When Re on Ge's site in zinc-blende GeSi (F-43m) (ordered model, charge -1) is calculated with PBEsol, the distance from Re to Si (the 4 nearest Si) is 2.33 Å and the stretching force constant between Re and Si (the 4 nearest Si) is 12.6 eV/Å².
When Re(Si) in diamond cubic Si (Fd3̄m, no. 227) (charge -1) is calculated with r2SCAN, the distance from Re to Si (the 4 nearest Si) is 2.34 Å and the stretching force constant between Re and Si (the 4 nearest Si) is 12.3 eV/Å².